DFT results

Formula & Space group & Functional & Interlayer sliding barrier [meV/Å²] & Interlayer slip barrier (harder-to-shear interface if there are two) [meV/Å²] \\
\hline
SrBiS2F & P4/nmm & rev-vdW-DF2 & 13.93 & 13.93 \\
AlTe & P6$_3$/mmc, #194 & r²SCAN+rVV10 & 1.20 & 1.20 \\